Simulation summary

r2SCAN run on Sc5In2N7 (space group C2/m), C2/m order with 48% unlike pairs finished: total energy minus that of the C2/m configuration in which 38% of pairs are unlike = 6.047 meV per atom